{"formula": "Si(nPr)Cl3 adsorbed on amorphous SiO2 with 4.1 F per nm²", "case": "adsorbed as the whole molecule, 0.69 per square nanometre", "xc": "r²SCAN+rVV10", "remark": "one small patch, and a learned potential made the glass; the surface is metastable, as it has a lower form", "substrate deformation energy E_def,sub [eV]": 0.02, "adsorbate distortion energy [eV]": 0.02, "interaction energy between the distorted adsorbate and distorted surface [eV]": -0.66, "ΔEc,nl on adsorption (nonlocal dispersion term) [eV]": -0.49}
{"formula": "Ta(NMe2)5 adsorbed on bare Ge(100), with buckled dimers (p(2×2))", "case": "coverage 0.78 per nm², intact", "xc": "r²SCAN+rVV10", "remark": "partly dissociated, with a bond stretched by over 18%; at best metastable, as a reacted form is lower in r2SCAN+rVV10", "substrate deformation energy E_def,sub [eV]": 0.44, "adsorbate distortion energy [eV]": 1.34, "interaction energy between the distorted adsorbate and distorted surface [eV]": -3.26, "ΔEc,nl on adsorption (nonlocal dispersion term) [eV]": -0.75}
{"formula": "HF on the bare Si(111) (2×2) adatom–rest-atom surface", "case": "adsorbed as the whole molecule, 0.65 per square nanometre", "xc": "r²SCAN+rVV10", "remark": "at best metastable, as a reacted form is lower in r2SCAN+rVV10", "substrate deformation energy E_def,sub [eV]": 0.02, "adsorbate distortion energy [eV]": 0.04, "interaction energy between the distorted adsorbate and distorted surface [eV]": -0.46, "ΔEc,nl on adsorption (nonlocal dispersion term) [eV]": -0.05, "ZPE change on adsorption [eV]": 0.04, "highest harmonic vibrational frequency of the adsorbate [cm⁻¹]": 3299}
{"formula": "TiCl₄ adsorbed on monolayer WSe₂ (freestanding)", "case": "adsorbed as the whole molecule, 0.66 per square nanometre", "xc": "r²SCAN+rVV10", "substrate deformation energy E_def,sub [eV]": 0.00, "adsorbate distortion energy [eV]": 0.00, "interaction energy between the distorted adsorbate and distorted surface [eV]": -0.42, "ΔEc,nl on adsorption (nonlocal dispersion term) [eV]": -0.32, "ZPE change on adsorption [eV]": 0.01, "highest harmonic vibrational frequency of the adsorbate [cm⁻¹]": 500}
{"formula": "atomic F adsorbed on Si0.5Ge0.5(100), with OH on each dimer's Si and H on its Ge, on alternate sides of the row", "case": "surface coverage 0.82 /nm²", "xc": "r²SCAN+rVV10", "remark": "one random arrangement of the alloy; a bond of the surface opens", "substrate deformation energy E_def,sub [eV]": 2.68, "interaction energy between the distorted adsorbate and distorted surface [eV]": -6.96, "ΔEc,nl on adsorption (nonlocal dispersion term) [eV]": -0.08, "ZPE change on adsorption [eV]": 0.06, "highest harmonic vibrational frequency of the adsorbate [cm⁻¹]": 836}
{"formula": "CH₄ on clean α-MoO₃(010)", "case": "adsorbed as the whole molecule, 0.77 per square nanometre", "xc": "r²SCAN+rVV10", "substrate deformation energy E_def,sub [eV]": 0.01, "adsorbate distortion energy [eV]": 0.00, "interaction energy between the distorted adsorbate and distorted surface [eV]": -0.13, "ΔEc,nl on adsorption (nonlocal dispersion term) [eV]": -0.10, "ZPE change on adsorption [eV]": 0.03, "highest harmonic vibrational frequency of the adsorbate [cm⁻¹]": 3156}
{"formula": "Hf(NMe2)4 adsorbed on fluorinated monoclinic HfO2(001), with 7.6 bridging F per nm²", "case": "adsorbed as the whole molecule, 0.95 per square nanometre", "xc": "r²SCAN+rVV10", "remark": "one of several forms of this termination; the surface is metastable, as it has a lower form", "substrate deformation energy E_def,sub [eV]": 1.42, "adsorbate distortion energy [eV]": 2.59, "interaction energy between the distorted adsorbate and distorted surface [eV]": -7.52, "ΔEc,nl on adsorption (nonlocal dispersion term) [eV]": -1.15}
{"formula": "SiF₄ adsorbed on OH-terminated amorphous InGaZnO₄ (6.9 OH nm⁻²)", "case": "adsorbed as the whole molecule, 0.86 per square nanometre", "xc": "r²SCAN+rVV10", "remark": "one small patch, and a learned potential made the glass; the surface is metastable, as it has a lower form; a bond of the surface opens", "substrate deformation energy E_def,sub [eV]": 2.31, "adsorbate distortion energy [eV]": 4.28, "interaction energy between the distorted adsorbate and distorted surface [eV]": -8.03, "ΔEc,nl on adsorption (nonlocal dispersion term) [eV]": -0.32, "ZPE change on adsorption [eV]": 0.02, "highest harmonic vibrational frequency of the adsorbate [cm⁻¹]": 947}